Calculated properties

r²SCAN with semicore states gives an O atom (bonded to 1 In, 1 Ga and 1 Zn at 1.80 to 2.10 Å) in a-InGaZnO₄ model prepared by cooling at 3 K/ps (sample 7, generated by quenching, no defect introduced) (remark: such values missed their lab check; a learned potential made the glass) a quadrupole coupling C_Q of ¹⁷O of 5.62 MHz.

HSE06 on r²SCAN geometries predicts that an O atom (bonded to 1 In and 2 Ga; 2.89 Å from the defect) at an O vacancy (charge 0; the missing O was bonded to 1 In, 1 Ga and 2 Zn; nearest metals In at 1.5 Å, Ga at 1.8 Å, Zn at 1.8 Å, Zn at 2.8 Å and Ga at 3.7 Å) in a-In–Ga–Zn–O with cation ratio In:Ga:Zn = 2:1:1 (remark: such values missed their lab check; a learned potential made the glass) has a quadrupole coupling C_Q of ¹⁷O of 5.83 MHz.

HSE06 on r²SCAN geometries gives an O atom (bonded to 3 Zn; 2.51 Å from the defect) at interstitial H (charge -1; as H on metal; nearest metals Zn at 1.5 Å, Zn at 1.9 Å, Zn at 2.3 Å, In at 2.7 Å and Zn at 3.3 Å) in a-In–Ga–Zn–O with cation ratio In:Ga:Zn = 2:1:2 (remark: such values missed their lab check; a learned potential made the glass; usually not the lowest form at this charge; includes a lasting rearrangement of the glass) a quadrupole coupling C_Q of ¹⁷O of 3.73 MHz.

r²SCAN with semicore states predicts that an O atom (bonded to 1 In and 3 Zn at 1.99 to 2.11 Å) in a-In–Ga–Zn–O with cation ratio In:Ga:Zn = 4:2:3 (sample 6, generated by quenching, no defect introduced) (remark: such values missed their lab check; a learned potential made the glass) has a quadrupole coupling C_Q of ¹⁷O of 1.65 MHz.